r2SCAN with spin–orbit coupling run on SrV2O2F8 (No. 12), conduction electrons (remark: The electrons are so heavy that they may hop rather than move in bands, which the calculation assumes) finished: peak τ-scaled power factor σS²/τ at 300 K = 5.7 ×10¹⁰ W/(m K² s), peak τ-scaled power factor σS²/τ at 600 K = 4.2 ×10¹⁰ W/(m K² s), peak τ-scaled power factor σS²/τ at 900 K = 3.0 ×10¹⁰ W/(m K² s)
r²SCAN run on KPt2S3 (No. 166) finished: vibrational contribution to the free energy at 50 K = 38 meV per atom, vibrational contribution to the free energy at 100 K = 33 meV per atom, vibrational contribution to the free energy at 200 K = 15 meV per atom, vibrational contribution to the free energy at 298 K = -13 meV per atom, vibrational contribution to the free energy at 600 K = -141 meV per atom, vibrational contribution to the free energy at 1000 K = -370 meV per atom
r2SCAN with spin–orbit coupling run on Ba3Co(CN)3 (No. 176), conduction electrons (remark: The undoped crystal's own electrons and holes change the coefficient by 10 μV/K or more up to 10¹⁸ per cm³ at 600 K and up to 10¹⁹ at 900 K, and the second set's often at heavier doping and lower temperature too. Those values hang on the gap, and on giving electrons and holes the same relaxation time. r2SCAN usually makes a gap too narrow. HSE06 gives these bands a gap of 1.18 eV) finished: Seebeck coefficient at 300 K and a carrier concentration of 1e+18 cm⁻³ = -492 μV/K, Seebeck coefficient at 300 K and a carrier concentration of 1e+19 cm⁻³ = -297 μV/K, Seebeck coefficient at 300 K and a carrier concentration of 1e+20 cm⁻³ = -123 μV/K, Seebeck coefficient at 300 K and a carrier concentration of 1e+21 cm⁻³ = -29 μV/K
HSE06 with spin–orbit coupling run on HfS2 (hafnium disulphide) (No. 227), conduction electrons finished: Seebeck coefficient at 900 K and a carrier concentration of 1e+18 cm⁻³ = -574 μV/K, Seebeck coefficient at 900 K and a carrier concentration of 1e+19 cm⁻³ = -377 μV/K, Seebeck coefficient at 900 K and a carrier concentration of 1e+20 cm⁻³ = -192 μV/K, Seebeck coefficient at 900 K and a carrier concentration of 1e+21 cm⁻³ = -70 μV/K